DFT results

## hexagonal LaMgAg (P$\bar{6}$2m, No. 189)
r2SCAN results
net magnetization: 0.0 Bohr magnetons per atom

## hexagonal MgHf$_{2}$Al$_{3}$ (P6$_{3}$/mmc, No. 194)
PBE results
net magnetization: 0.0 Bohr magnetons per atom

## tetragonal Cs$_{2}$KZrF$_{6}$ (I4/mmm, No. 139)
r2SCAN results
ρ$_{calc}$: 4.16 g/cm^3
energy relative to competing phases: 60 meV per atom
cohesive energy E$_{c}$: 4.62 eV per atom

## hexagonal SrMn$_{2}$H$_{6}$ (P6/mmm, No. 191), double counting: fixed, kelvin: 600
PBEsol+DMFT at 600 K with a fixed double counting, paramagnetic results
paramagnetic DMFT band gap: 0.0 eV
largest long-lived local moment along one axis in paramagnetic DMFT: 3.1 μ_B
highest DMFT-calculated instantaneous local moment along the quantization axis: 3.31 μ_B

## monoclinic Li$_{5}$NiN$_{3}$ (Cm, No. 8)
r2SCAN results
calculated energy gap: 0.3 eV

## CrVBO7 (P1, triclinic)
r²SCAN+U results
net magnetization: 0.0 Bohr magnetons per atom

## trigonal Cs$_{2}$CoVCl$_{6}$ (P$\bar{3}$m1, No. 164), transition: Néel
r²SCAN linear response results
Weiss constant θ from linear-response J$_{ij}$: -397 K
linear-response magnon bandwidth W: 90 meV
magnon velocity from linear response: 39.1 km s⁻¹

## rhombohedral Ca$_{3}$S$_{2}$Br$_{2}$ (R$\bar{3}$m, No. 166)
vdW-DF-cx results
net magnetization: 0.0 Bohr magnetons per atom

## OH2SeCl2 (P1)
r²SCAN+D4 results
ρ$_{calc}$: 2.58 g/cm^3
energy relative to competing phases: 94 meV per atom

## monoclinic LuAgF$_{4}$ (Cm, No. 8)
HSE06 results
ΔH$_{f}$: -3.2 eV per atom

## rhombohedral Tl$_{3}$SbS$_{3}$ (R3m, No. 160)
r2SCAN results
ΔH$_{f}$: -0.4 eV per atom

## hexagonal UTc$_{2}$Sn (P6$_{3}$/mmc, No. 194)
PBE results
net magnetization: 0.0 Bohr magnetons per atom